DFT results

[r2SCAN meta-GGA] Na3Co2S4 (space group Cm): calculated energy gap = 0.00 eV
[r2SCAN meta-GGA] LiIrSi (lithium iridium silicide) (space group Pnma): ρ_calc = 8.54 g cm⁻³, cohesive energy = 5.17 eV/atom, DOS at E_F = 0.26 per eV per atom
[r2SCAN meta-GGA] Sr2InTcO6 (space group P4/m): ρ_calc = 6.12 g cm⁻³, E_hull (compound itself excluded from the hull) = 32 meV/atom, cohesive energy = 5.28 eV/atom
[HSE06 hybrid DFT] manganese trifluoride (space group C2/c): calculated smallest direct gap = 2.38 eV, ρ_calc = 3.41 g cm⁻³; vs observed: density = 3.701 g/cm³ (monoclinic, VF3 type, powder, 291 K, X-ray diffraction)